Computed values

Cs$_2$CuSb in Cmcm, temperature: 600, doping: 20 by r2SCAN with spin-orbit coupling => conductivity effective mass at an electron concentration of 10²⁰ cm⁻³ and 600 K 0.69 m₀, maximum n-type power factor at 600 K (τ = 10 fs) 51.5 μW/(cm K²), doping-optimised n-type power factor along the most favourable axis at 600 K for a 10 fs scattering time 72.0 μW/(cm K²), transport effective mass of holes for p = 10²⁰ cm⁻³ at 600 K 4.37 m₀, power factor S²σ at optimal hole doping at 600 K for a relaxation time of 10 fs 14.3 μW/(cm K²), maximum p-type power factor along the best axis at 600 K (τ = 10 fs) 36.9 μW/(cm K²)
C$_2$H$_4$O$_2$Se in P$\bar{1}$ by r2SCAN+D4 => density 2.27 g/cm3, decomposition energy (negative if stable) 452 meV/atom
Y2CuInSe4 in Cmcm by r2SCAN+rVV10 => magnetic moment per atom 0.00 Bohr magnetons per atom
K$_2$CrS$_2$ in Cmc2$_1$ by DFT-PBE => density 2.45 g/cm3, decomposition energy (negative if stable) 91 meV/atom, E$_{coh}$ 3.27 eV atom⁻¹